With r2SCAN on r2SCAN+rVV10 geometries, we obtain for a surface Ga atom (bonded to 5 O, and to Cl of the adsorbate; 1.8 Å below the adsorbate-free surface's top heavy atom) beside intact adsorbed MoO2Cl2 on amorphous InGaZnO$_{4}$ with a surface OH density of 6.9 nm⁻² (θ = 0.86 nm⁻²) (remark: one small patch, and a learned potential made the glass; the surface is metastable, as it has a lower form; partly dissociated, with a bond stretched by over 18%; at best metastable, as a reacted form is lower; a bond of the surface opens) a Ga Bader charge (ground state) of 1.92 e and a Bader charge on core-ionised Ga, counting the hole's positive charge of 2.29 e.
With r2SCAN meta-GGA, we obtain for the Ga$_{i}$–C$_{O}$ complex in monoclinic Ga$_{2}$O$_{3}$ (charge +1, on the Ga site with 4 O at 1.84 to 1.87 Å and the O site with 3 Ga at 1.84 to 1.94 Å, atom: Ga with 1 C at 1.82 Å, 3 O at 1.87 to 1.94 Å and 1 Ga at 2.52 Å, part of the defect) a net Bader charge on Ga in the ground state of 1.54 e.
Calculations on the Zn$_{Ga}$–O$_{N}$ complex in wurtzite GaN (No. 186) (charge 0, atom: Ga with 3 N at 1.92 to 1.93 Å and 1 O at 1.96 Å, 2.0 Å from the defect) with r2SCAN meta-GGA yield a net Bader charge on Ga in the ground state of 1.66 e and a defect-induced change in the Bader charge on gallium of 0.05 e.
Calculations on the H$_{i}$–C$_{As}$ complex in ZB GaAs (net charge 0 e) with r2SCAN meta-GGA yield a q$_{Bader}$(Ga) averaged over 3 atoms 2.2 Å from the defect center of 0.83 e, a Bader charge on a single Ga atom at 2.7 Å from the defect centre of 0.64 e, a q$_{Bader}$(As) averaged over 7 atoms 3.9 Å from the defect center of -0.67 e and a q$_{Bader}$(As) averaged over 3 atoms 4.2 Å from the defect center of -0.68 e.